## CuBr₂ in C2/m
HSE06 hybrid DFT results
largest sphere-integrated Cu moment magnitude: 0.55 μ_B
largest sphere-integrated Br moment magnitude: 0.17 μ_B

## K2TbTmTe4 in P2/m
r²SCAN+rVV10 results
m_e* along b: 0.42 m₀
electron effective mass at 2° from the a axis: 0.44 m₀
electron effective mass at 2° from the normal to the ab plane: 0.77 m₀

## K₂HfCl₂F₄ in C2/m
r2SCAN meta-GGA results
electron density-of-states effective mass: 5.4 m₀
300 K effective density of conduction-band states N_C: 3.1e+20 cm⁻³
energy separation to the next conduction band: 0.04 eV
m_h*: 18 m₀
effective hole mass for density of states calculations: 18 m₀
N_v at 300 K: 1.9e+21 cm⁻³

## Zr2Mo4Ga3C3 in C2/c
r2SCAN meta-GGA results
calculated energy gap: 0.00 eV

## Rb₂PoSe₄ in C2/m
r²SCAN+rVV10 results
average volume of rubidium atoms by Bader partitioning: 27.4 Å^3
average volume of polonium atoms by Bader partitioning: 36.7 Å^3
average volume of selenium atoms by Bader partitioning: 34.0 Å^3

## Ag₃Zn₂Al in Cmmm
r2SCAN meta-GGA results
spectral position of the reflectivity minimum: 670 nm
reflectivity at the dip: 61 %

## Ba₃Pt₂ in R-3c
r2SCAN meta-GGA results
mean atomic volume: 38.9 Å3/atom

## YMoO₄ in C2/c
HSE06 hybrid DFT results
calculated energy gap: 1.42 eV